Crystal	Space group	Case	Functional	Remark	Result
Ga2Al3N5	Imm2	Cd substituting for Ga, 1 in 10	HLE16	-	cell spin magnetic moment 1 μB; largest on-site spin moment 0.319 μB
GaAl5As2Sb4	P3m1, No. 156	neutral Va_As (site 2 of 2), 48-atom simulation cell	optB88-vdW	doubtful: the moment doesn't fit the electron count, so bands are partly filled on this k-mesh	cell spin magnetic moment 0.680 μB; largest on-site spin moment 0.036 μB
Cd3Zn2S5	C2	P substituting for S (site 2 of 3), 10% P	r2SCAN	doubtful	cell spin magnetic moment 0.333 μB; largest on-site spin moment 0.095 μB
Hg3Zn5S7Se	P3m1	neutral Hg vacancy (site 3 of 3), 48-atom cell	optPBE-vdW	doubtful: the moment doesn't fit the electron count, so bands are partly filled on this k-mesh	cell spin magnetic moment 0.568 μB; largest on-site spin moment 0.071 μB
ZrMo2O8	C2/m, No. 12	Sc_Zr, 1-in-4 replacement	HSE06	-	cell spin magnetic moment 1 μB; largest on-site spin moment 0.152 μB
CoFeNiO4	Imma, No. 74	neutral Va_Ni, 28-atom simulation cell	r2SCAN	-	cell spin magnetic moment 24 μB; largest on-site spin moment 3.749 μB
Sr3Bi2	R-3	Te substituting for Bi, 16.7% Te	optB88-vdW	doubtful	cell spin magnetic moment 0.000 μB; largest on-site spin moment 0.000 μB
In3PAs2	P3m1, No. 156	neutral Va_In (site 3 of 6), 48-atom simulation cell	PBEsol	doubtful: the moment doesn't fit the electron count, so bands are partly filled on this k-mesh	cell spin magnetic moment 0.544 μB; largest on-site spin moment 0.071 μB
Cd2Zn3O5	Imm2, No. 44	Cu_Zn (site 1 of 2), 1-in-9 replacement	LDA	-	cell spin magnetic moment 1.042 μB; largest on-site spin moment 0.527 μB
hexagonal La2O3	P-3m1	H substituting for O (4-fold site), 1 in 27	r2SCAN+D3(BJ)-ATM	doubtful	cell spin magnetic moment 0.248 μB; largest on-site spin moment 0.008 μB
CuCrO2	Cmcm, No. 63	neutral Va_O, 32-atom simulation cell	r2SCAN	-	cell spin magnetic moment 0.000 μB; largest on-site spin moment 2.612 μB
lithium niobate-type MgTiO3	-	Cr_Ti, 1-in-8 replacement	PBEsol	-	cell spin magnetic moment 2 μB
Ag2HgSnSe4	Pmn21	Mo substituting for Ag, 1 in 8	LDA	doubtful: the moment doesn't fit the electron count, so bands are partly filled on this k-mesh	cell spin magnetic moment 0.814 μB; largest on-site spin moment 0.453 μB
Bi3O5	P-1, No. 2	Sn_Bi (site 1 of 4), 1-in-12 replacement	PBEsol	-	cell spin magnetic moment 1 μB; largest on-site spin moment 0.161 μB
CaLa2SnO6	R-3, No. 148	Ta_Sn, 1-in-4 replacement	r2SCAN	-	cell spin magnetic moment 0.999 μB; largest on-site spin moment 0.503 μB
CaFeSbO5	C2/c	neutral Fe vacancy, 32-atom cell	Hartree-Fock	-	cell spin magnetic moment 4 μB; largest on-site spin moment 4.430 μB